Calculated properties

Compound & Symmetry & System & Theory & Calculated energy gap [eV] \\
\hline
rhombohedral Al4InAsSb4 & R3m, no. 160 & +1.5% [11-20] uniaxial strain & HSE03 & 0.31 \\